TASK on r²SCAN geometries gives SiGe (F-43m) with Cd on 1.56% of the Si sites (3.7×10²⁰ cm⁻³) (ordered alloy, periodic array of neutral dopants, at the undoped r2SCAN lattice, no spin-orbit coupling) (remark: not checked against measurements; its carriers are neither clearly free nor bound; the valence band edge is ill-defined) a doping-induced energy shift of the lowest VBM sublevel, minority spin of -0.293 eV, a spectral weight of the lowest sublevel of the split VB edge for minority spin of 42 %, a doping-induced energy shift of the second-lowest VBM sublevel, minority spin of 0.323 eV and a minority-spin spectral weight of the second-lowest level of the split valence band edge of 57 %. TASK on r²SCAN geometries gives GaAlAs2 (P-4m2) containing 1.4×10²¹ Cd atoms/cm³ in place of 12.5% of the Ga atoms (ordered alloy, periodic array of neutral dopants, at the undoped r2SCAN lattice, no spin-orbit coupling) (remark: not checked against measurements) an energy shift upon doping of the lowest component of the split valence band maximum of -0.668 eV, a SW of the lowest VBM sublevel of 9 %, a doping shift ΔEv of the second-lowest-energy component of the split VB edge of 0.188 eV and a spectral weight of the second-lowest sublevel of the split valence band edge of 89 %.